Calculated properties

- hexagonal Sc3Ir3Ge2Si (space group P-62m, No. 189): r²SCAN occupation n_3d per Sc atom 1.9, normalized first moment of the occupied Sc 3d projected density of states about E_F -2.55 eV, occupation n_5d per Ir atom 8.1, normalized first moment of the occupied Ir 5d projected density of states about E_F -3.31 eV, occupation n_4s per Ge atom 1.4, normalized first moment of the occupied Ge 4s projected density of states about E_F -9.48 eV
- hexagonal LaCo3Ni2 (space group P6/mmm, No. 191): r²SCAN occupation n_5d per La atom 2.6, normalized first moment of the occupied La 5d projected density of states about E_F -2.79 eV, occupation n_4f per La atom 0.3, normalized first moment of the occupied La 4f projected density of states about E_F -1.79 eV, occupation n_3d per Co atom 7.7, normalized first moment of the occupied Co 3d projected density of states about E_F -2.37 eV